tetragonal Ga3P2As (100) surface (I-4m2, no. 119), 7.7 Å thin film
functional: HSE06@PBE
ionization energy: 5.56 eV

monoclinic Ba2MnO3 (001) surface (C2/c, no. 15), 6.3 Å thin film
functional: PET-OMat-S (machine-learned potential)
remark: not the ground state
surface energy: 0.62 J/m^2

hexagonal zirconium nitride (10-10) surface (P6_3/mmc, no. 194), 11.0 Å thin film
functional: DFT (LDA)
D(E) averaged from about 0.2 eV below to about 0.2 eV above EF: 0.389 states/eV per atom

T2-Mo5B2Si, Cr-for-Mo substitution (Cr(Mo)) (4-fold site), 5% Cr-doped
functional: r²SCAN+rVV10
D(E) averaged from about 0.4 eV below to about 0.4 eV above EF: 0.602 states/eV per atom

trigonal CaGaGeH (11-20) surface (P3m1, no. 156), 8.3 Å thin film
functional: DFT-PBE
film thickness measured between the outermost atomic centers: 8.476 Å
minimum nearest-neighbour distance: 1.688 Å

La2CdSi (Amm2), (010) surface, 6.8 Å film
functional: DFT (LDA)
D(E) averaged from about 0.2 eV below to about 0.2 eV above EF: 1.160 states/eV per atom

Ga3Al3PSb5 (P3m1), neutral Al vacancy (site 1 of 3), 36-atom cell, from the pure elements
functional: PBE+D4
E_form: 3.00 eV

orthorhombic Ta6NbC7 (Immm, no. 71), Hf-for-Ta substitution (Hf(Ta)) (site 3 of 3), 8.33% Hf-doped
functional: DFT-r2SCAN
D(E) averaged from about 0.4 eV below to about 0.4 eV above EF: 0.303 states/eV per atom